Simulation summary

SnFeRuZr (F-43m) by r2SCAN => lattice constant a 6.333 Å, density 9.592 g/cm³, mean distance to the nearest neighbour 2.742 Å, shortest distance between two atoms 2.742 Å
W3P (C2), Te substituting for P, 1 in 8 by r2SCAN => lattice constant a 10.92 Å, lattice constant b 9.973 Å, lattice constant c 4.872 Å, mean distance from the doped site to its 8 nearest neighbours 2.648 Å, change in volume per atom 2.537 %
Rb$_{2}$SiS$_{3}$ (C2/m) by HSE06 => lattice constant a 13.49 Å, lattice constant b 6.926 Å, lattice constant c 9.740 Å, β of the conventional cell 125.8 °
Mo$_{3}$B$_{2}$ (P4/mbm), substitutional germanium impurity at the molybdenum site (6-fold site), with 4.17% germanium by r2SCAN => lattice constant a 6.013 Å, lattice constant c 3.153 Å, mean distance from the doped site to its 6 nearest neighbours 2.464 Å, change in volume per atom 0.325 %
D022 niobium trialuminide, substitutional arsenic impurity at the niobium site, with 11.1% arsenic by r2SCAN => lattice constant a 3.852 Å, lattice constant c 8.642 Å, mean distance from the doped site to its 12 nearest neighbours 2.937 Å, change in volume per atom 1.700 %
CoNi2Cu (P4/mmm), Mn substituting for Cu, 1 in 8 by PBEsol => lattice constant a 2.469 Å, lattice constant c 6.978 Å, mean distance from the doped site to its 12 nearest neighbours 2.494 Å, change in volume per atom 0.357 %
Ga$_{3}$InAs$_{2}$P$_{2}$ (Pmm2) by HSE06 => lattice constant a 3.999 Å, lattice constant b 8.039 Å, lattice constant c 5.687 Å, density 4.866 g/cm³, mean distance to the nearest neighbour 2.422 Å, mean distance from Ga to its 4 nearest neighbours 2.424 Å
GaIn$_{2}$N$_{3}$ (P-3m1) by r2SCAN => lattice constant a 3.196 Å, lattice constant c 7.856 Å, density 8.158 g/cm³, mean distance to the nearest neighbour 2.240 Å, shortest distance between two atoms 2.182 Å